Q: What does harmonic transition-state theory on optB88-vdW//rev-vdW-DF2 give for the reaction cyclo[CH(SiCl₃)CHCHCHCH]* → (Cp)* + SiCl₃* on Si-terminated Mo₅Si₃(110) (remark: the same calculation in rev-vdW-DF2 missed its lab check on barriers)?
A: The log10 of the forward rate constant in s⁻¹ at 200 °C is -5.4, the log10 of the forward rate constant in s⁻¹ at 300 °C is -2.0, the log10 of the forward rate constant in s⁻¹ at 400 °C is 0.4, the lg(k_rev/s⁻¹) at 300 °C, site-normalised, unit coverages is -3.7 and the log10 of the reactive sticking probability at 300 °C is -7.1.

Q: What does hybrid DFT (HSE06) give for Hf-site Cr (Cr_Hf) in ordered Hf₀.₅Zr₀.₅O₂ in Pc, #7 (polar orthorhombic phase, Hf and Zr in alternate (001) planes, charge -2, spin 2, about C1 symmetry, nucleus: O with 1 Hf at 2.01 Å, 1 Cr at 2.09 Å and 1 Zr at 2.11 Å, 2.09 Å from the atom with the most spin)?
A: The site-projected net spin of p character (PAW sphere) is -0.007 electrons.

Q: What does harmonic transition-state theory on rev-vdW-DF2 give for the reaction Co(CH2CHCH2)(CO)3* → Co(CH2CHCH)(CO)3* + H* on Co/Si-terminated CoSi(100) precovered with 15.4 H per nm² (1.56 nm² cell) (remark: this method missed its lab check on clean surfaces' barriers; may be too fast, as any rise to the separated fragments isn't counted)?
A: The log10 of the probability of reaction per impinging gas molecule at 300 °C, provided the layer does not block it is -4.9.

Task: estimate the r²SCAN+rVV10//rev-vdW-DF2 result for CH₃CH₂I* → CH₂CH₂I* + H* on Rh(111) precovered with 3.0 CH₂CHCH₂/nm² (in-plane cell area 1.01 nm²) (remark: not checked against measurements; the layer rearranges into a higher form than its reference, and a lower one may exist; an adsorbed state may be short-lived; the slab's lower magnetic state isn't used).
Answer: reaction energy with each species adsorbed separately 0.17 eV

Q: What does LAK on r²SCAN geometries give for an In atom (neighbours O at 2.03, 2.19, 2.24, 2.31 and 2.39 Å; nearest metal Ga at 3.26 Å; 1.79 Å from the defect) at an O vacancy with one H 4.0 Å away (charge 0; as H on metal; the missing O was bonded to 3 In and 1 Ga; the metals nearest to the vacant site are In at 1.8 Å, In at 1.9 Å, In at 2.5 Å, In at 3.3 Å and In at 3.4 Å) in amorphous indium gallium zinc oxide with an atomic ratio of In:Ga:Zn = 4:1:1 (remark: not checked against measurements; a learned potential made the glass; it may ionize in a larger cell; the isotropic part lacks core polarization; this form is never the stable one in HSE06)?
A: The ¹¹⁵In hyperfine tensor average (Axx + Ayy + Azz)/3 is 1517 MHz, the principal hyperfine parameter Aii of ¹¹⁵In (smallest in magnitude) is 1465 MHz, the ¹¹⁵In hyperfine interaction along the principal axis of second-strongest coupling is 1470 MHz and the ¹¹⁵In hyperfine interaction along the principal axis of strongest coupling is 1616 MHz.

Q: What does DFT (r2SCAN) give for a C–Re defect pair (C_S–Re_Mo) in 2H-molybdenum disulfide in P6₃/mmc, #194 (2H polytype, at the measured lattice, charge -1, Cs symmetry, local vibrational mode: the highest of 3, mainly a stretch of Re-C)?
A: The fractional contribution of the defect's carbon atom to the kinetic energy of the mode is 0.94 and the tilt of the defect C atom's oscillation direction away from the c-axis is 57 deg.

Q: What does DFT (r2SCAN) give for a Zn atom (neighbours O at 1.95, 1.98 and 1.99 Å; H at 1.61 Å; nearest metal Zn at 2.82 Å; 1.61 Å from the defect) at interstitial H (charge -1; as H on metal; nearest metals Zn at 1.6 Å, Zn at 1.7 Å, Zn at 2.4 Å, Zn at 2.5 Å and In at 3.1 Å) in amorphous oxide of In and Zn in the atomic ratio 1:5 (remark: such values missed their lab check; a learned potential made the glass; usually not the lowest form at this charge)?
A: The ⁶⁷Zn quadrupolar coupling constant C_Q is -8.5 MHz and the EFG tensor asymmetry is 0.43.

Q: What does r²SCAN molecular dynamics give for the recoil ejection of Br from the surface of reconstructed bare monoclinic HfO₂(001) with O then replaced by 2 Br at 0.9 per nm² (Br bonded to 3 Hf atoms of the slab and 0.69 Å lower than the highest atom, initial velocity along the outward normal, 1.06 nm² supercell, T = 0 K) (remark: not checked against measurements)?
A: The est. post-escape outward K.E. of Br (recoil energy 6.328 eV) is 0.29 eV and the est. post-escape outward K.E. of Br (recoil energy 8.041 eV) is 2.11 eV.